{"compound": "Janus monolayer of NbOClBr (NbOI₂-type) with Cl facing up and Br facing down", "system": "nonpolar reference, at the polar phase's lattice", "method": "DFT-PBEsol", "remark": "not checked against measurements", "total energy minus that of the polar form [meV per 8-atom cell]": 26.41}
{"compound": "ordered monolayer of NbOI₂-type TaOClI with alternating Cl and I bridges whose metals pair up across Cl", "system": "undisplaced configuration, lattice relaxed independently", "method": "DFT-r2SCAN", "remark": "not checked against measurements; it has no polar well", "total energy minus that of the polar form [meV per 8-atom cell]": 0.0}